Computed values

Calculations on Mg3P2 (trimagnesium diphosphide) (space group Ia-3, No. 206) (temperature: 1000, phases: crystal) with r²SCAN+rVV10 yield an AIMD crystal volume at 1000 K of 22.33 Å³/atom.